{"formula": "trigonal Sr6Au2N3Cl", "sg": "P-3m1, #164", "xc": "r2SCAN meta-GGA", "average Bader volume of Sr [Å^3]": 18.9, "average Bader volume of Au [Å^3]": 37.1, "average Bader volume of N [Å^3]": 22.2, "average Bader volume of Cl [Å^3]": 31.5}
{"formula": "Sc2GeBr2", "sg": "R-3m", "xc": "r2SCAN+rVV10", "average Bader volume of Sc [Å^3]": 11.4, "average Bader volume of Ge [Å^3]": 30.4, "average Bader volume of Br [Å^3]": 34.9}
{"formula": "monoclinic K2MoO2(P2O7)", "sg": "C2/c, #15", "xc": "r2SCAN meta-GGA", "average Bader volume of K [Å^3]": 20.3, "average Bader volume of Mo [Å^3]": 9.0, "average Bader volume of P [Å^3]": 2.8, "average Bader volume of O [Å^3]": 17.0}
{"formula": "orthorhombic uranium nickel silicide UNi5Si3", "sg": "Pnma, #62", "xc": "r2SCAN meta-GGA", "average Bader volume of U [Å^3]": 18.8, "average Bader volume of Ni [Å^3]": 12.1, "average Bader volume of Si [Å^3]": 12.3}
{"formula": "cubic La6Pd13Cd4 intermetallic", "sg": "Im-3m, #229", "xc": "r2SCAN meta-GGA", "average Bader volume of La [Å^3]": 21.9, "average Bader volume of Pd [Å^3]": 20.7, "average Bader volume of Cd [Å^3]": 20.9}
{"formula": "cubic calcium iridium germanide Ca3Ir4Ge13", "sg": "Pm-3n, #223", "xc": "r2SCAN meta-GGA", "average Bader volume of Ca [Å^3]": 12.9, "average Bader volume of Ir [Å^3]": 21.9, "average Bader volume of Ge [Å^3]": 18.7}
{"formula": "orthorhombic PdAu5Zn6 intermetallic", "sg": "Immm, #71", "xc": "r2SCAN meta-GGA", "average Bader volume of Pd [Å^3]": 17.2, "average Bader volume of Au [Å^3]": 19.8, "average Bader volume of Zn [Å^3]": 11.3}
{"formula": "hexagonal scandium cobalt arsenide Sc2CoAs2", "sg": "P6_3/mmc, #194", "xc": "r2SCAN meta-GGA", "average Bader volume of Sc [Å^3]": 10.9, "average Bader volume of Co [Å^3]": 14.1, "average Bader volume of As [Å^3]": 25.8}
{"formula": "monoclinic barium gold arsenide Ba3AuAs", "sg": "C2/m, #12", "xc": "r2SCAN+rVV10", "average Bader volume of Ba [Å^3]": 31.9, "average Bader volume of Au [Å^3]": 46.7, "average Bader volume of As [Å^3]": 43.2}
{"formula": "monoclinic iron chromium chloride Fe2CrCl8", "sg": "Cm, #8", "xc": "r2SCAN+U+rVV10", "average Bader volume of Fe [Å^3]": 12.0, "average Bader volume of Cr [Å^3]": 9.2, "average Bader volume of Cl [Å^3]": 30.0}
{"formula": "triclinic KMgH9C2O10", "sg": "P-1, #2", "xc": "r2SCAN meta-GGA", "average Bader volume of K [Å^3]": 19.6, "average Bader volume of Mg [Å^3]": 4.6, "average Bader volume of H [Å^3]": 1.6, "average Bader volume of C [Å^3]": 3.4, "average Bader volume of O [Å^3]": 16.3}
{"formula": "monoclinic Ba2PdZn2 intermetallic", "sg": "C2/m, #12", "xc": "r2SCAN meta-GGA", "average Bader volume of Ba [Å^3]": 31.2, "average Bader volume of Pd [Å^3]": 30.2, "average Bader volume of Zn [Å^3]": 29.3}